Computed values

| crystal | symmetry | theory | result |
|---|---|---|---|
| rock-salt SrTe | - | r2SCAN+rVV10 | average phonon frequency of the Sr atoms 106 cm^-1; average phonon frequency of the Te atoms 90 cm^-1 |
| PrBi2O4Cl | No. 123 | DFT (r2SCAN) | average phonon frequency of the Pr atoms 145 cm^-1; average phonon frequency of the Bi atoms 110 cm^-1; average phonon frequency of the O atoms 380 cm^-1; average phonon frequency of the Cl atoms 107 cm^-1 |